* OH-terminated SiO<sub>2</sub>(101) (α-cristobalite, single silanols, 4.9 OH nm⁻²), etch step (*O)2GeF2 + HCl(g) → (*O)GeClF2 + *OH (HCl breaking the Ge-O back bond; once the site has reacted with 1 HF; Ge in place of the reacting Si atom), in-plane cell area of 1.63 nm²: HSE06-D3(BJ)//r²SCAN+rVV10 theoretical energy gap E<sub>g</sub> of the thin slab with its surface states prior to the reaction 7.48 eV, highest occupied level of the slab relative to the vacuum level before reaction -9.28 eV, pre-reaction lowest unoccupied energy level of the slab with respect to vacuum -1.80 eV, theoretical post-reaction thin-slab bandgap (products adsorbed, surface states included) 6.67 eV
* Si(111), with one H on each top Si atom, etch step (*Si)Si(OH)3 + H2O(g) + NH3(g) → *SiH + NH3(g) + Si(OH)4(g) (H2O breaking the last Si-Si back bond, with NH3 as the proton's relay; once the site has reacted with 2 H2O), 1.15 nm² cell: r²SCAN+rVV10 (remark: its k-points omit Γ, so the gap may be too wide; may include the relief of strain in an etched pit) theoretical HOMO–LUMO gap of the thin slab after the step (including surface states, any gaseous product removed) 1.50 eV
* β-Si<sub>3</sub>N<sub>4</sub>(0001) with NH<sub>2</sub> and NH coverages of 6.0 and 6.0 nm⁻², etch step (*N)2(*NH)Zr(NH2) + HF(g) → (*N)2(*NH)ZrF + NH3(g) (HF replacing NH2; Zr in place of the reacting Si atom; the site also has a dative bond to *NH), in-plane cell area of 1.50 nm²: HSE06-D3(BJ)//r²SCAN+rVV10 theoretical energy gap E<sub>g</sub> of the thin slab with its surface states prior to the reaction 4.14 eV, highest occupied level of the slab relative to the vacuum level before reaction -4.87 eV, pre-reaction lowest unoccupied energy level of the slab with respect to vacuum -0.73 eV, theoretical HOMO–LUMO gap of the thin slab after the step (including surface states, any gaseous product removed) 4.35 eV, highest occupied energy level of the slab relative to vacuum after the reaction step and removal of any gaseous product -5.14 eV, lowest unoccupied energy level of the slab relative to vacuum after the reaction step and removal of any gaseous product -0.79 eV